Computed values

Task: estimate the rev-vdW-DF2//r2SCAN+rVV10 result for the ligand transfer F* + HBr → Br* + HF, which hands Br to a top La atom (originally bonded to 9 F) on LaF3(0001) (1.33 nm² cell) (remark: r2SCAN+rVV10 missed its lab check on barriers; a lower path may exist).
Answer: intrinsic activation energy (relative to the adsorbed reactant) 0.13 eV, apparent activation barrier relative to the separated reactants -0.30 eV and reverse barrier from the adsorbed products 0.32 eV

Q: What does RPBE//r2SCAN+rVV10 give for the etch step (*Ge)(*GeH)2Ge(OH) + H2O(g) → (*Ge)(*GeH)Ge(OH)2 + *GeH2 (H2O breaking the Ge-Ge chain bond) on Ge(110) with a monolayer of H (one on each outermost Ge atom) (cell area 1.36 nm²) (remark: r2SCAN+rVV10 missed its lab check on barriers)?
A: The energy barrier from the adsorbed reactants to the transition state is 2.43 eV, the transition state energy E_TS referenced to the free reactants is 2.32 eV and the back-reaction barrier is 0.80 eV.

Task: estimate the ωB97M-V//r2SCAN+rVV10 result for the reaction H2O(g) + C2H5* → OH* + C2H6(g) (exchange with a surface group; the molecule's H atom bonds to the surface group's C atom, and the rest of the molecule stays on the surface) at a surface Ga atom on otherwise H-terminated GaN(0001) (fractional H surface coverage 0.75, Ga-H at a neighbouring site, slab supercell with 1.05 nm² surface area per side) (remark: not checked against measurements).
Answer: activation barrier from the adsorbed state 1.14 eV, relative energy of the transition state (zero = separated reactants) -0.25 eV and reverse barrier from the adsorbed products 0.73 eV

Task: estimate the rev-vdW-DF2//r2SCAN+rVV10 result for the ligand transfer F* + B(CH3)3 → CH3* + BF(CH3)2, which hands CH3 to a top Al atom (originally bonded to 4 F and 2 O) on AlOF (amorphous) (1.39 nm² supercell) (remark: r2SCAN+rVV10 missed its lab check on barriers; one site of one small amorphous model; the starting site has a lower form).
Answer: intrinsic activation energy (relative to the adsorbed reactant) 1.45 eV, apparent activation barrier relative to the separated reactants 1.15 eV and reverse barrier from the adsorbed products 0.15 eV

Task: estimate the HSE06-D3(BJ)//r2SCAN+rVV10 with a ωB97M-V cluster correction result for the etch step (*NH)2(*O)SiF + HF(g) + HF(g) → (*NH)2SiF2 + *OH + HF(g) (HF breaking the Si-O back bond, with a second HF as the proton's relay; NH in place of two of the site's O neighbours) on (101) surface of α-cristobalite SiO2 with a single-silanol density of 4.9 nm⁻² (cell area 1.63 nm²) (remark: r2SCAN+rVV10 missed its lab check on barriers; a higher saddle may lie on the way; the saddle covers only a later part of the step).
Answer: energy barrier from the adsorbed reactants to the transition state 2.08 eV and transition state energy E_TS referenced to the free reactants 0.76 eV

Q: What does rev-vdW-DF2//r2SCAN+rVV10 give for the etch step (*F)(*PF)GaF2 → the surface without it + GaF3(g) (GaF3 leaving; once the site has reacted with 3 F2) on clean GaP(110) surface (1.25 nm² supercell) (remark: not checked against measurements; it's only for a move to another site; the saddle may be that of another motion)?
A: The reaction barrier is 0.57 eV, the reverse barrier from the adsorbed products is 0.62 eV and the overall energy barrier, desorption included (largest energy rise from any state to any later state) is 1.62 eV.

Q: What does HSE06-D3(BJ)//r2SCAN+rVV10 give for the reaction PH3(g) → PH2* + H* (dissociative adsorption; PH2 goes to the Al rest atom and H to the Al adatom) at an adatom and the nearest rest atom (bare Al and bare Al) on otherwise bare AlN(0001) with a 2x2 array of Al adatoms (cell area 1.00 nm²) (remark: r2SCAN+rVV10 missed its lab check on barriers; a lower path may exist; one fragment hasn't reached its own site)?
A: The E_a (from the adsorbed state) is 0.73 eV and the transition state energy E_TS referenced to the non-interacting reactants is -0.91 eV.

Q: What does rev-vdW-DF2//r2SCAN+rVV10 give for the reaction O-H* + Ga(NMe2)3 → O-Ga(NMe2)2* + HNMe2 (first ligand exchange) on hydroxylated wurtzite ZnO(0001) with 5.6 bridging OH/nm² (1.08 nm² supercell) (remark: r2SCAN+rVV10 missed its lab check on barriers; a higher saddle may lie on the way; a more strongly bound state lies off this path; the polar slab has an unscreened field)?
A: The activation barrier from the adsorbed state is 0.60 eV.

Task: estimate the rev-vdW-DF2//r2SCAN+rVV10 result for the etch step (*Ge)2(*SiH)Ge• + CHF3(g) → (*Ge)2(*SiH)GeF + CHF2(g) (the dangling bond taking F from CHF3) on Si0.5Ge0.5(100)-(2×1), with one H on each dimer atom (1.22 nm² cell) (remark: r2SCAN+rVV10 missed its lab check on barriers; one random arrangement of the alloy; semilocal DFT tends to lower or remove radicals' barriers).
Answer: energy barrier from the adsorbed reactants to the transition state 1.23 eV, transition state energy E_TS referenced to the free reactants 1.04 eV, reverse barrier from the adsorbed products 0.55 eV and overall activation energy (maximum energy rise from any state to any later state, desorption included) 1.23 eV

Q: What does rev-vdW-DF2//r2SCAN+rVV10 give for the reaction N-Zr(NMe2)3* + N2H4 → N-Zr(NMe2)2(NHNH2)* + HNMe2 (co-reactant's ligand exchange; following N-H* + Zr(NMe2)4 → N-Zr(NMe2)3* + HNMe2; the grafted Zr is bonded to one NH and one NH2 of the surface) on β-Si3N4(0001) with 6.0 NH2 and 6.0 NH per nm² (1.50 nm² cell) (remark: r2SCAN+rVV10 missed its lab check on barriers)?
A: The E_a (from the adsorbed state) is 1.00 eV, the transition state energy E_TS referenced to the non-interacting reactants is 0.18 eV and the reverse barrier from the adsorbed products is 0.39 eV.

Task: estimate the HSE06-D3(BJ)//r2SCAN+rVV10 result for the reaction CH3* + H* → CH4(g) (recombinative desorption) at two bonded surface atoms (In-CH3 and N-H) on GaN (10-10) surface, otherwise clean (1.32 nm² supercell) (remark: r2SCAN+rVV10 missed its lab check on barriers).
Answer: energy barrier 2.71 eV and reverse barrier from the adsorbed products 1.02 eV

Q: What does ωB97M-V//r2SCAN+rVV10 give for the ligand transfer F* + Sn(acac)2 → acac* + SnF(acac), which hands acac to a top Ga atom (originally bonded to 5 F) on GaF3 (amorphous) (1.39 nm² supercell) (remark: r2SCAN+rVV10 missed its lab check on barriers; a lower path may exist; one site of one small amorphous model)?
A: The intrinsic activation energy (relative to the adsorbed reactant) is 0.62 eV, the apparent activation barrier relative to the separated reactants is -1.07 eV and the reverse barrier from the adsorbed products is 1.15 eV.

Task: estimate the HSE06-D3(BJ)//r2SCAN+rVV10 result for the reaction O-H* + Nb(OEt)5 → O-Nb(OEt)4* + EtOH (first ligand exchange) on hydroxylated α-Al2O3(0001), with 15.3 bridging OH per nm² (cell area 1.37 nm²) (remark: r2SCAN+rVV10 missed its lab check on barriers).
Answer: E_a (from the adsorbed state) 0.57 eV, transition state energy E_TS referenced to the non-interacting reactants -1.51 eV and reverse barrier from the adsorbed products 0.59 eV

Q: What does RPBE//r2SCAN+rVV10 give for the ligand transfer F* + Sn(acac)2 → acac* + SnF(acac), which hands acac to a top Sn atom (originally bonded to 5 O and 1 F) on fluorinated rutile SnO2(110), with 9.3 F per nm² (1.29 nm² cell) (remark: r2SCAN+rVV10 missed its lab check on barriers; a higher saddle may lie on the way; a lower path may exist; a structure isn't fully relaxed; crowded by its periodic images; its electronic state is in doubt; sensitive to the slab's thickness; the saddle may be that of another motion)?
A: The intrinsic activation energy (relative to the adsorbed reactant) is 4.36 eV, the apparent activation barrier relative to the separated reactants is 1.94 eV and the reverse barrier from the adsorbed products is 0.61 eV.

Task: estimate the rev-vdW-DF2//r2SCAN+rVV10 result for the etch step *RuO2 + *F → RuO2F(g) (the Ru is an adatom, and takes F from the terrace) on Ru(10-10) with 1.1 F per nm² on its terrace (0.92 nm² cell) (remark: not checked against measurements; its electronic state is in doubt; r2SCAN+rVV10's magnetism here may be an artefact).
Answer: reaction barrier 0.70 eV and reverse barrier from the adsorbed products 0.22 eV

Q: What does rev-vdW-DF2//r2SCAN+rVV10 give for the etch step (*Si)2SiBr2 + Br(g) → (*Si)SiBr3 + *Si• (Br• breaking the Si-Si back bond; once the site has reacted with 1 Br2) on Si(100) 2×1 with both atoms of every dimer bearing one Br (1.18 nm² supercell) (remark: r2SCAN+rVV10 missed its lab check on barriers; includes the strain of a crowded layer; its electronic state is in doubt; one ligand starts as a bridge to another atom; semilocal DFT tends to lower or remove radicals' barriers)?
A: The ΔE‡ from an intermediate is 0.50 eV and the overall barrier (largest rise from any state to a later one) is 0.50 eV.

Task: estimate the HSE06-D3(BJ)//r2SCAN+rVV10 result for the etch step *GaBr + HBr(g) → *GaBr-Br + H (on 1 As), where Br is shared with Ga (HBr splitting its H-Br bond; once the site has reacted with 1 HBr) on pristine GaAs(110) (cell area 1.35 nm²) (remark: not checked against measurements; a barrierless path may exist; a higher saddle may lie on the way; the molecule first splits at other atoms; the saddle covers only a later part of the step).
Answer: activation energy barrier with the start of the path taken as zero 1.05 eV and transition state energy E_TS referenced to the free reactants -0.47 eV

Q: What does RPBE//r2SCAN+rVV10 give for the reaction ZnEt2 → ZnEt* + Et* (dissociative adsorption) on monoclinic HfO2(-111), bare (cell area 1.31 nm²) (remark: r2SCAN+rVV10 missed its lab check on barriers; a higher saddle may lie on the way; a lower path may exist)?
A: The E_a (from the adsorbed state) is 0.28 eV, the transition state energy E_TS referenced to the non-interacting reactants is 0.81 eV, the energy barrier in the reverse direction is 0.20 eV and the overall energy barrier (largest rise from any state to a subsequent one) is 0.81 eV.

Task: estimate the r2SCAN+rVV10 result for the etch step *OH + *OH → *O + H2O(g) (H2O forming from OH and a neighbouring OH; once the site has reacted with 2 HCl) on β-Ga2O3(010) surface without terminating groups (cell area 1.37 nm²) (remark: not checked against measurements; a higher saddle may lie on the way; the initial surface may have a lower form; the saddle covers only a later part of the step; the surface is metastable, as it has a lower form).
Answer: activation energy E_a 1.44 eV

Q: What does r2SCAN+rVV10 give for the reaction H2(g) + Cl* → H* + HCl(g) (exchange with a surface group; the molecule's H atom bonds to the surface group's Cl atom, and the rest of the molecule stays on the surface) at a surface In atom on InN (11-20) surface, otherwise clean (neighbouring N capped by H, 1.40 nm² simulation cell) (remark: not checked against measurements; the saddle covers only part of the step)?
A: The activation barrier from the adsorbed state is 0.75 eV, the relative energy of the transition state (zero = separated reactants) is 0.61 eV and the overall activation energy, largest rise from any state to a later one, with desorption included is 1.43 eV.

Task: estimate the r2SCAN+rVV10 result for the ligand transfer F* + SiCl(CH3)3 → Cl* + SiF(CH3)3, which hands Cl to a top Zr atom (originally bonded to 5 F and 3 O) on fluorinated monoclinic ZrO2(-111), with 18.0 F per nm² (1.33 nm² cell) (remark: this method missed its lab check on barriers; a lower path may exist; the starting site has a lower form; the surface is metastable, as it has a lower form).
Answer: intrinsic activation energy (relative to the adsorbed reactant) 1.09 eV, apparent activation barrier relative to the separated reactants 0.49 eV and reverse barrier from the adsorbed products 1.07 eV

Q: What does rev-vdW-DF2//r2SCAN+rVV10 give for the ligand transfer F* + Al(CH3)3 → CH3* + AlF(CH3)2, which hands CH3 to a top In atom (originally bonded to 3 O and 3 F; already with 1 CH3 in place of as many F) on fluorinated In2O3(111) surface of the bixbyite phase at a F coverage of 3.4 nm⁻² (1.78 nm² supercell) (remark: r2SCAN+rVV10 missed its lab check on barriers; a higher saddle may lie on the way; other bonds change too; the barrier may be largely the molecule's release from another site; the reagent may bind far more strongly at the surface's O)?
A: The intrinsic activation energy (relative to the adsorbed reactant) is 1.22 eV and the overall energy barrier, desorption included (largest energy rise from any state to any later state) is 2.08 eV.

Q: What does rev-vdW-DF2//r2SCAN+rVV10 give for the etch step *TiF3 + *F → TiF4(g) (the Ti is an adatom, and takes F from the terrace) on Ti(0001) with 7.6 F per nm² on its terrace (1.19 nm² cell) (remark: not checked against measurements; a higher saddle may lie on the way; its electronic state is in doubt; r2SCAN+rVV10's magnetism here may be an artefact)?
A: The reaction barrier is 0.84 eV, the reverse barrier from the adsorbed products is 0.43 eV and the overall energy barrier, desorption included (largest energy rise from any state to any later state) is 3.86 eV.

Q: What does r2SCAN+rVV10 give for the ligand transfer F* + SiHCl3 → Cl* + SiHFCl2, which hands Cl to a top Li atom (originally bonded to 5 F) on LiF(100) facet (1.18 nm² supercell) (remark: this method missed its lab check on barriers; the saddle may be that of another motion)?
A: The intrinsic activation energy (relative to the adsorbed reactant) is 0.82 eV, the apparent activation barrier relative to the separated reactants is 0.43 eV, the reverse barrier from the adsorbed products is 1.09 eV and the overall energy barrier, desorption included (largest energy rise from any state to any later state) is 0.82 eV.

Task: estimate the r2SCAN+rVV10 result for the reaction Al(CH3)3(g) + H* → Al(CH3)2* + CH4(g) (exchange with a surface group; the two bonds swap partners) at a surface Si atom on (11-20)-oriented 4H-SiC with its surface capped by H atoms (cell area 1.07 nm²) (remark: not checked against measurements).
Answer: E_a (from the adsorbed state) 1.63 eV, transition state energy E_TS referenced to the non-interacting reactants 0.97 eV, reverse barrier from the adsorbed products 1.35 eV and overall activation energy (maximum energy increase from any state to any later state, including desorption) 1.63 eV